| formula | system | functional | remark | oxygen-17 quadrupolar coupling C_Q [MHz] | electric field gradient asymmetry parameter |
|---|---|---|---|---|---|
| a-InGaZnO4 (cooling rate 270 K/ps) | O atom (neighbours Zn at 1.92 Å (which has 4 O), Zn at 2.03 Å (4 O), In at 2.09 Å (6 O), In at 2.28 Å (6 O); 1.77 Å from the defect) at an O vacancy (charge +2; the missing O was bonded to 1 In, 1 Ga and 2 Zn; nearest metals Zn at 1.6 Å, In at 2.3 Å, Zn at 2.3 Å, Ga at 2.7 Å and In at 3.4 Å) | LAK on r²SCAN geometries | such values missed their lab check; a learned potential made the glass; the sign means little, as η is near 1 | 1.84 | 0.85 |